DFT results

Within a collision-limit estimate on PBE0-D3(BJ), the gas-phase reaction VCl3(OiPr) → VCl3 + OiPr (remark: not checked against measurements) is found to have a log10 k∞ (s⁻¹), upper bound, 200 °C of -15.2, a log10 k∞ (s⁻¹), upper bound, 300 °C of -9.1 and a log10 k∞ (s⁻¹), upper bound, 400 °C of -4.9. Within HSE, V_O in a-In-Zn-O (In:Zn = 1:3) (mean over sites, Fermi level at the conduction band minimum, against ½O2) (remark: a learned potential made the glass; not checked against measurements) is found to have a formation energy in charge state +2 of 2.83 eV. Within r²SCAN+rVV10, a surface Si atom (bonded to 4 Ni and Si, and to Al of the adsorbate; 0.1 Å above the adsorbate-free surface's top heavy atom) beside reacted AlH3(NMe3) (split into C3H11AlN (on Ni and Si) and H (on Si)) on bare NiSi(010), in the setting Pnma, whose b is the shortest axis (coverage 0.89 per nm²) (remark: the thin slab distorts; the surface is metastable, as it has a lower form; other products may be lower) is found to have a minimum bond distance r_min(Si–Ni) of 2.24 Å, a maximum Si–Ni bond length of 2.45 Å, a length of the Si–Si bond of 2.57 Å and a bond length between surface Si and adsorbate Al of 2.41 Å. Within r²SCAN+rVV10, one CH4 molecule in H-containing amorphous SiOCN (11 at.% H, simulated as Si40O40N18C10H14) (most stable location in one simulation box, center-to-nearest-atom distance in undisturbed glass: 2.6 Å, shortest H···H contact: 2.35 Å) (remark: not checked against measurements; the glass is a bond-switching model) is found to have an insertion energy (from the gas phase, negative when bound) of -0.37 eV and a zero-point energy correction to the solution energy of 0.04 eV.